First-principles data

According to r2SCAN on r2SCAN+rVV10 geometries, an O atom (in H2O, which has no bond to the surface; bonded to 2 H; accepting an H bond from N, donating an H bond to O) of reacted H2O2 (split into O (on Ti) and H2O (with no bond to the surface)) on NH/TiN(111) (1 ML, bulk-continuation N sites) (at a coverage of 1.08/nm²) (remark: an idealized termination; other products may be lower; a charge-transfer final state, so the main line may lie higher) has a Bader charge on O in the core-hole state, including the charge of the hole of -0.97 e and an adsorbate Bader electron gain in the core-hole state (overstates charge transfer) of 0.57.

According to r2SCAN on r2SCAN+rVV10 geometries, a surface O atom (bonded to H and 2 Al, and to Ti of the adsorbate; donating an H bond to O; 0.2 Å above the adsorbate-free surface's top heavy atom) beside intact adsorbed Ti(OEt)4 on hydroxylated alpha-phase Al2O3 (0001) with 15.3 × 10¹⁴ bridging OH groups per cm² (at a coverage of 0.73/nm²) has a net Bader charge of the oxygen atom in the ground state of -1.47 e and a Bader charge on O in the core-hole state, including the charge of the hole of -0.91 e.

According to r²SCAN, the Y-Y pair (YSn–YSn) in tetragonal tin(II) oxide (charge 0, atom: O with 2 Y at 2.10 to 2.17 Å, 1 Sn at 2.31 Å and 1 O at 2.70 Å, part of the defect) has a net Bader charge on O in the ground state of -1.42 e and a defect-induced change in the Bader charge on oxygen of -0.10 e.

At the r²SCAN level, O on P's site at the antiphase boundary on (110) in GaP [F-43m] (after sliding sideways from the ideal structure, charge +1) (remark: the charge may not stay on the guest) shows a Bader charge of O at the site nearest the fault plane of -1.29 e, a d_min(O–X) at the site nearest the fault plane, X = any neighboring atom of 1.924 Å, a net atomic charge of O from Bader analysis, far from the fault of -1.29 e and an O nearest-neighbour distance far from the fault plane of 2.013 Å.

At the r2SCAN on r2SCAN+rVV10 geometries level, a surface O atom (bonded to H and Si, and to Ga of the adsorbate; donating an H bond to O; level with the adsorbate-free surface's top heavy atom) beside intact adsorbed GaMe3 on α-quartz SiO2(10-10) with 7.6 vicinal silanols per nm² (at a coverage of 0.76/nm²) shows a net Bader charge of the oxygen atom in the ground state of -1.52 e and a Bader charge on O in the core-hole state, including the charge of the hole of -0.90 e.

At the r2SCAN on r2SCAN+rVV10 geometries level, a surface O atom (bonded to 2 H and Hf; donating an H bond to O; 0.2 Å above the adsorbate-free surface's top heavy atom) beside intact adsorbed Cr(CO)6 on hydroxylated monoclinic HfO2(-111), with 2.3 terminal OH and 2.3 bridging OH per nm² (coverage 0.76 per nm²) (remark: a bond of the surface opens) shows a net Bader charge of the oxygen atom in the ground state of -1.31 e and a Bader charge on O in the core-hole state, including the charge of the hole of -0.88 e.

According to r2SCAN on r2SCAN+rVV10 geometries, an O atom (bonded to C, and to Cu of the surface; accepting an H bond from O) of intact adsorbed acetylacetone (enol) on bare Cu(100) (coverage 0.99 per nm²) has a net Bader charge of the oxygen atom in the ground state of -1.20 e, a Bader charge on O in the core-hole state, including the charge of the hole of -0.75 e and an adsorbate Bader electron gain in the core-hole state (overstates charge transfer) of 0.73.

According to r²SCAN, the Si-Sr pair (SiAl–SrLa) in rhombohedral perovskite lanthanum aluminium oxide (q = 0) has a net Bader charge of one oxygen atom located 1.5 Å from the centre of the defect of -1.58 e, a net Bader charge of one oxygen atom located 1.6 Å from the centre of the defect of -1.57 e, a net Bader charge of one oxygen atom located 1.7 Å from the centre of the defect of -1.57 e, an average Bader charge of 2 O atoms 3.0 Å from the defect center of -1.56 e, an average Bader charge of 3 O atoms 3.1 Å from the defect center of -1.56 e and an average Bader charge of 3 O atoms 3.2 Å from the defect center of -1.57 e.

According to r²SCAN, the Ti-vacancy pair (TiHf–VHf) in hafnium(IV) silicate (HfSiO4) [I4_1/amd, #141] (charge -2, atom: O with 1 O at 1.49 Å, 1 Si at 1.71 Å and 1 Hf at 2.32 Å, 2.3 Å from the defect) has a net Bader charge on O in the ground state of -0.86 e and a defect-induced change in the Bader charge on oxygen of 0.62 e.

According to r2SCAN on r2SCAN+rVV10 geometries, an O atom (bonded to H and O) of intact adsorbed H2O2 on bare Co(0001) (coverage 1.19 per nm²) (remark: at best metastable, as a reacted form is lower) has a net Bader charge of the oxygen atom in the ground state of -0.58 e, a Bader charge on O in the core-hole state, including the charge of the hole of -0.56 e, a spin magnetic moment localised on the oxygen site in the ground state (GS) of -0.02 μB, an O local spin moment in the core-ionized state of -0.23 μB and an adsorbate Bader electron gain in the core-hole state (overstates charge transfer) of 0.88.

At the r²SCAN level, La on Hf's site next to Mg on Hf's site in HfZrO4 [Pc] (polar orthorhombic phase, Hf and Zr in alternate (001) planes, charge -1, atom: O with 1 O at 1.51 Å, 1 Mg at 2.00 Å, 1 Zr at 2.23 Å and 1 La at 2.94 Å, 2.0 Å from the defect) shows a net Bader charge on O in the ground state of -0.76 e and a defect-induced change in the Bader charge on oxygen of 0.56 e.

At the r2SCAN on r2SCAN+rVV10 geometries level, a surface O atom (bonded to 2 H and Al; donating an H bond to Cl, donating an H bond to O; level with the adsorbate-free surface's top heavy atom) beside reacted HCl (split into Cl (with no bond to the surface) and H (on O)) on AlN(0001) with 0.75 ML OH and 0.25 ML H2O together capping every top Al atom (at a coverage of 1.00/nm²) (remark: the slab has an unscreened polarization field; the surface is metastable, as it has a lower form; other products may be lower) shows a net Bader charge of the oxygen atom in the ground state of -1.46 e and a Bader charge on O in the core-hole state, including the charge of the hole of -0.88 e.